Computed values

Compound  Space group  Case  Functional  Work function [eV]
Cu₂VS₄  -  Cl substituting for S in a sheet, on 1 of 16 sublattice sites  HSE06 hybrid DFT  6.20
MnCoGe  P-62m  (10-10) surface, 5.3 Å film  DFT (PBEsol)  4.41
rhombohedral TaW₂Mo₂  #166  (0001)-oriented surface, 9.1 Å thick film  DFT (PBEsol)  4.12
Ag8Sb  I4/mmm  (110) surface, 12.3 Å film  HSE06 hybrid DFT  4.14